- CuIrMgZn (Pmmm, orthorhombic): DFT (r2SCAN) DOS(E$_{F}$) (with SOC) 0.26 per eV per atom, E$_{coh}$ (SOC) 3.60 eV/atom
- Mg$_{2}$Pt$_{3}$Sc$_{3}$ (P6$_{3}$/mcm, hexagonal): DFT (r2SCAN) DOS(E$_{F}$) (with SOC) 0.62 per eV per atom, E$_{coh}$ (SOC) 4.89 eV/atom